DFT results

* vacancy-compensated La-doped HfO2 (monoclinic, P21/c) with 6.25% La on cation sites and 1.56% vacancies on O sites, clamped to the polar phase's (001) plane at +3% biaxial strain, in its own lowest orientation, one quasi-random Hf30La2O63 cell: r2SCAN+rVV10 mean in-plane stress (positive if tensile) 3.3 GPa
* cerium-doped ZrO2 in the polar Pca2_1 phase, Ce on 12.5% of cation sites, (111) film at +2% biaxial strain, one quasi-random Zr28Ce4O64 cell: r2SCAN+rVV10 mean in-plane stress (positive if tensile) 5.9 GPa